Calculated properties

At the r2SCAN on HSE06 geometries level, Al on C's site next to O on C's site in C (Fd-3m) (charge -2, spin 1/2, about C1 symmetry, nucleus: C with 3 C at 1.48 to 1.49 Å, with the most spin) shows a net spin on the atom (in its Voronoi cell) of 0.598 electrons.

At the RPBE//rev-vdW-DF2 level, the reaction Ru(EtCp)2* → Ru(cyclo[C(CHCH3)CHCHCHCH])(EtCp)* + H* on Ru(0001) precovered with 3.8 CO per nm² (lateral cell area: 1.59 nm²) (remark: the reactant is unbound in this method, so this means little) shows an activation barrier from the adsorbed reactant of 0.79 eV.